{"formula": "pyrochlore Lu2Pt2O7", "case": "(111) in-plane biaxial strain of -3.6%, no out-of-plane cell relaxation", "xc": "DFT-PBEsol", "energy at which optical absorption first reaches 10 per micrometre [eV]": 3.064, "R(589 nm) [%]": 24.91, "RI at 589 nm": 2.993, "extinction coefficient κ (λ = 589 nm)": 0.009, "RI at 193 nm": 2.167, "extinction coefficient κ (λ = 193 nm)": 1.280}
{"formula": "Fe5Ga2Ge", "sg": "I4/mmm", "xc": "TASK", "calculated E_gap [eV]": 0.00}
{"formula": "BaTiO3 (barium titanate)", "sg": "Amm2", "case": "shear strain of +1.8% between the [001] and [010] directions", "xc": "DFT-PBEsol", "remark": "doubtful", "directionally averaged hole effective mass (harmonic mean) [m0]": 1.201}
{"formula": "Zr4Co4AlSn", "sg": "C2/m", "xc": "DFT-r2SCAN", "volume per atom [Å^3/atom]": 16.4}